Computed values

When $\mathrm{Ti_{i}}$ in 4H-carborundum (total magnetic moment 1 μB for q = +3 and 2 μB for q = +2) is calculated with DD-r2SCAN (remark: the carrier changes its orbital on the way; such barriers missed their lab check, and real ones can be far lower), the hole capture barrier from Marcus theory (initial charge state +2) is 0.09 eV.
When perovskite-phase SrTiO$_3$ with Ca occupying 4 of the Sr sites in 8 formula units (disorder represented by one SQS, zero external stress, Pmm2 space group, a ≤ b ≤ c in pseudocubic notation) is calculated with DFT-PBEsol (remark: not checked against measurements), the cell length a is 3.832 Å, the cell parameter along the b axis is 3.839 Å, the lattice constant c is 3.918 Å and the volume per formula unit is 57.65 Å3.
When the reaction Al(N(CH3)2)2(Cp)* → Al(N(CH3)2)2* + (Cp)* on Al-terminated γ-TiAl(110) is calculated with harmonic transition-state theory on rev-vdW-DF2 (remark: this method missed its lab check on barriers), the log₁₀ of the forward rate constant k$_f$ (s⁻¹) at 200 °C is 10.0, the log₁₀ of the forward rate constant k$_f$ (s⁻¹) at 300 °C is 10.5, the log₁₀ of the forward rate constant k$_f$ (s⁻¹) at 400 °C is 10.9, the 300 °C reverse rate constant per site at unit coverages, log10(k/s⁻¹) is 6.5 and the log10 γ at 300 °C, γ = reaction probability per gas-surface collision is 0.0.
We ran r2SCAN+rVV10 on the etch step (*O)3Si(OH) + H2O(g) → (*O)2Si(OH)2 + *OH (H2O breaking the Si-O back bond, with a neighbouring group of the surface as the proton's relay) on a-SiO$_2$ (4.1 OH/nm²) (four-coordinate Si site, Si-O = 1.59/1.62/1.64/1.65 Å in the initial state, 1.65 Å bond dissociates, 1.45 nm² periodic cell) (remark: one patch of a glass that a learned potential made; one site of one small amorphous model; the surface is metastable, as it has a lower form) and found that its equilibrium length of the product's new Si-O bond is 1.63 Å, its length of the new O-H bond in the product (shorter of two) is 0.97 Å and its length of the new O-H bond in the product (longer of two) is 0.98 Å.
We ran ωB97M-V//ωB97X-D3(BJ) on the gas-phase reaction Hf(CH3O)3Cp + cyclo[CH2SiH2CH2SiH2] → Hf(CH2SiH2CH2SiH2(cyclo[CHCHCHCHCH]))(CH3O)3 (second reactant: a molecular model of a carbosilane ring of two Si; surface modeled: a low-k organosilicate) (remark: not checked against measurements) and found that its molar reaction enthalpy Δ$_r$H at T = 298 K is 33.2 kJ mol⁻¹, its Gibbs free energy change for the reaction at 100 °C and 1 bar is 98.9 kJ mol⁻¹, its Gibbs free energy change for the reaction at 200 °C and 1 bar is 117.2 kJ mol⁻¹, its Gibbs free energy change for the reaction at 300 °C and 1 bar is 135.6 kJ mol⁻¹ and its Gibbs free energy change for the reaction at 400 °C and 1 bar is 153.8 kJ mol⁻¹.
When the ($\mathrm{H_{i}}$ + $\mathrm{N_{O}}$) complex in o-hafnium(IV) oxide (Pca2$_1$) (charge 0, at a 3-fold site of O, C1 symmetry, local vibrational mode: the 3rd highest of 3, a bend or wag of H across its bond to N) is calculated with DFT-r2SCAN (remark: may lie within the host's longitudinal optical band), the isotopic shift in harmonic frequency on replacing the defect's ¹⁴N with ¹⁵N is -2.0 cm-1.
When an In atom (neighbours O at 2.08, 2.12, 2.25 and 2.32 Å; nearest metal Ga at 2.95 Å; 1.89 Å from the defect) with the most spin in its sphere at an O vacancy (charge +1; the missing O was bonded to 1 In and 2 Zn; nearest metals In at 1.9 Å, Zn at 2.4 Å, Zn at 2.7 Å, Ga at 3.2 Å and Ga at 3.4 Å) in amorphous InGaZnO4 of low density (4.75 g/cm³) is calculated with DFT-r2SCAN (remark: not checked against measurements; a learned potential made the glass; this method's Ga and In couplings were 30 to 70% too small in two measured radicals; the isotropic part lacks core polarization; this form is never the stable one in HSE06), the ¹¹⁵In isotropic hyperfine coupling constant is 4557 MHz, the principal value of A(¹¹⁵In) with the smallest magnitude is 4475 MHz, the second-strongest principal hyperfine coupling to the indium-115 nucleus is 4478 MHz and the principal value of A(¹¹⁵In) with the largest magnitude is 4719 MHz.
We ran r2SCAN+rVV10//PBE0-D3(BJ) on the gas-phase reaction AlH2(MeCp) → AlH + MeCpH (MeCpH: 1-methylcyclopentadiene) (remark: the same calculation in ωB97M-V missed its lab check on main-group barriers; the saddle lies below the separated products; a bond opens before this saddle, over an unknown barrier) and found that its activation enthalpy ΔH‡ at 298 K, one step is 199.2 kJ mol⁻¹.
When an Al atom (bonded to 6 O at 1.87 to 2.19 Å; 3.9 Å into the amorphous Al2O3 from the electrode's outer plane) in a stack of amorphous Al$_2$O$_3$ layer between (001)-oriented TiN electrodes is calculated with PBEsol ΔSCF on r2SCAN geometries (remark: atoms' shifts narrowly missed their lab check; one small model of the interface; the stack has a lower, rebuilt form; the shift's zero is unsure by a few tenths of an eV; the frozen core made Al's shifts 12% off in test molecules), the Al 2p XPS chemical shift referenced to the average binding energy of amorphous Al$_2$O$_3$ sites 3 to 5.5 Å from the metal is 0.04 eV, the initial-state contribution to the Al 2p core-level shift relative to the mean line in the amorphous Al$_2$O$_3$ at 3 to 5.5 Å from the metal is 0.08 eV and the Al 2p final-state shift vs. the mean BE in a-Al$_2$O$_3$ at 3–5.5 Å from the metal is -0.04 eV.
When an O atom (bonded to 1 In and 3 Zn; 3.02 Å from the defect) at interstitial H (charge -1; as H on metal; nearest metals Zn at 1.6 Å, Zn at 1.8 Å, Zn at 2.3 Å, Zn at 3.1 Å and In at 3.3 Å) in a-InZnO (In:Zn = 1:2) is calculated with HSE06 on r2SCAN geometries (remark: such values missed their lab check; a learned potential made the glass; usually not the lowest form at this charge; includes a lasting rearrangement of the glass), the ¹⁷O quadrupolar coupling constant C_Q is -1.67 MHz.
When C on Si's site at the 90° Shockley partial in Si (Fd-3m) (Burgers vector 1/6⟨112⟩, line along ⟨110⟩, glide plane (111), core structure: glide set, with the double-period reconstruction, one defect per 15.4 Å of line) is calculated with DFT-r2SCAN, the shortest interatomic distance to C at the core in charge state 0 is 1.95 Å, the q_Löwdin(C) at the dislocation core, defect charge q = 0 is -0.81 e, the distance from the dislocation core center to the most stable site, q = 0 is 4.2 Å and the excess Voronoi cell volume in the defect-free core at its preferred segregation site (charge state 0) is -5.9 %.
When one Kr atom in non-crystalline Si$_2$N$_2$O (in the bottleneck ring (5 Si, 4 N, 1 O) of one supercell, centered 2.04 Å from the nearest atom of the undistorted network, nearest contact 2.46 Å (Kr–Si)) is calculated with r2SCAN+rVV10 (remark: not checked against measurements; a learned potential made the glass), the percolation barrier for permeation through the glass, measured from the free gas is 6.58 eV, the E$_a$ for diffusion (highest transition state on the easiest route through the glass vs. the most stable site) is 5.62 eV and the zero-point energy correction to the permeation barrier is 0.03 eV.
When a C atom (in C4F3; bonded to F and C, and to 3 W of the surface) of reacted hexafluorobutadiene (split into 3 × F (on W) and C4F3 (on W)) on bare W(110) (coverage 0.88 per nm²) is calculated with RPBE ΔSCF on r2SCAN+rVV10 geometries (remark: not checked against measurements; other products may be lower), the E$_B$(C 1s) + Φ(adsorbate-free surface) − E$_B$(C 1s, C bonded to 2 F and C in C$_4$F$_6$ gas) is -5.35 eV.
When polar orthorhombic (Pca21) Hf0.5Zr0.5O2 with Sc on 6.25% of the cation sites and compensating vacancies on 1.56% of the O sites ((111) film at 0% biaxial strain, one quasi-random Hf15Zr15Sc2O63 cell, lowest unconstrained path found for polarization reversal in 32 formula units) is calculated with HSE06 on r2SCAN+rVV10 geometries (remark: not checked against measurements; its saddle is one of uniform reversal), the energy barrier to polarisation reversal, ΔE$_b$ is 43.9 meV per formula unit.
We ran PBE0-D3(BJ) on the gas-phase reaction Si(NH2)(NMe2)3 → Si(NH2)(NMe2)2 + NMe2 (remark: not checked against measurements) and found that its bond dissociation enthalpy, ΔH_298 is 390.4 kJ mol⁻¹ and its reaction entropy at 298 K and 1 bar is 216 J/(mol K).
We ran DFT-r2SCAN on $\mathrm{O_{i}}$ in rutile tin(IV) oxide (ground-state configuration in each charge state) (remark: the supercell may bias an open shell's anisotropy; not checked against measurements) and found that its lowest eigenvalue of the elastic dipole tensor in charge state +1, with the Fermi level at the VBM (positive for lattice expansion) is -3.0 eV, its intermediate principal component of the defect elastic dipole in charge state +1, Fermi energy at the valence-band maximum, positive for a defect that expands the host is 13.8 eV and its largest principal value of the elastic dipole tensor in charge state +1 with the Fermi level at the VBM (positive for lattice expansion) is 22.9 eV.